Calculated properties

* monoclinic FeSb<sub>8</sub>(BF<sub>4</sub>)<sub>7</sub>F<sub>36</sub>(2 0 -1) slab (Pm): r²SCAN+rVV10 specific surface energy 0.16 J m-2
* NdBN3H3 (P63/m), (11-22) surface: DFT (r2SCAN) specific surface energy 0.83 J m-2
* monoclinic LiBi<sub>3</sub>O<sub>3</sub>SICl(1 0 0) slab (P2<sub>1</sub>/m): r²SCAN+rVV10 specific surface energy 0.56 J m-2
* cubic Ac<sub>2</sub>Hf<sub>2</sub>O<sub>7</sub>(4 1 1) slab (Fd-3m): DFT (r2SCAN) specific surface energy 1.83 J m-2
* hexagonal VNi<sub>2</sub>Be(20-23) slab (P6<sub>3</sub>/mmc), no spin: DFT-PBEsol specific surface energy 2.64 J m-2
* cubic Laves phase ScCo<sub>2</sub>(3 3 1) slab: DFT (r2SCAN) specific surface energy 2.12 J m-2
* tetragonal CsLaTe<sub>4</sub>(3 1 0) slab (P4/nbm): DFT (r2SCAN) specific surface energy 0.36 J m-2
* half-Heusler HfRhAs(2 1 0) slab: DFT (r2SCAN) specific surface energy 1.97 J m-2
* tetragonal BeZnPo<sub>2</sub>(1 1 0) slab (I-42d): DFT (r2SCAN) specific surface energy 0.28 J m-2
* CsSrRu4As4 (P4/mmm), (001) surface, another cut: DFT-PBEsol specific surface energy 0.51 J m-2
* rhombohedral Ti<sub>6</sub>TeS<sub>14</sub>(0001) slab (R-3): r²SCAN+rVV10 specific surface energy 0.11 J m-2
* (111)-oriented KZn8GaAl10S24 surface (No. 1): DFT (r2SCAN) (remark: perhaps lowered by a distortion) specific surface energy 0.62 J m-2
* tetragonal LaThCN(1 1 0) slab (P4/nmm): DFT (r2SCAN) specific surface energy 0.70 J m-2
* trigonal Ge<sub>2</sub>NbF<sub>9</sub>(10-10) slab (P-3c1): r²SCAN+rVV10 specific surface energy 0.10 J m-2
* orthorhombic ordered Cu<sub>3</sub>Se<sub>1.5</sub>S<sub>0.5</sub>(0 0 1) slab (Cmm2): DFT (r2SCAN) specific surface energy 0.39 J m-2
* monoclinic MnAl<sub>2</sub>O<sub>5</sub>(0 0 1) slab (Cc): DFT (r2SCAN) (remark: may be polar) specific surface energy 1.80 J m-2
* orthorhombic NiCuSb<sub>2</sub>(0 1 0) slab (Pnnm), no spin: DFT (r2SCAN) specific surface energy 0.60 J m-2
* Th2O2S (P-3m1), (01-13) surface: DFT (r2SCAN) specific surface energy 0.89 J m-2
* spinel CuRh2S4 (Fd-3m), (100) surface: DFT (r2SCAN) specific surface energy 0.86 J m-2
* triclinic La<sub>3</sub>YSi<sub>4</sub>O<sub>13</sub>(1 -1 0) slab (P-1): DFT (r2SCAN) specific surface energy 1.08 J m-2
* trigonal Mn<sub>2</sub>Cr<sub>5</sub>SbO<sub>12</sub>(01-11) slab (P-3m1): r²SCAN+U (remark: may be polar) specific surface energy 1.51 J m-2
* orthorhombic ordered CuCoTe<sub>2.5</sub>Se<sub>0.5</sub>(0 1 0) slab (Pmmn): DFT (r2SCAN) specific surface energy 0.33 J m-2
* tetragonal ThHfO<sub>4</sub>(1 1 2) slab (I4<sub>1</sub>/a): DFT (r2SCAN) specific surface energy 1.13 J m-2
* MgHf15C8N8 (P1), (001) surface: DFT (LDA) specific surface energy 1.76 J m-2